DFT results

Compound & Symmetry & System & Method & Average DOS within approximately ±0.4 eV of the Fermi level [states/eV per atom] \\
\hline
Hf5Fe2Au & I4/mcm & point defect Nb_Hf (14-fold site), 1/20 substitution & GGA-PBEsol & 0.978 \\
AuCu6Sn5 & P-6m2 & point defect Cu_i^0, periodic cell with 36 atoms & HSEsol & 0.298 \\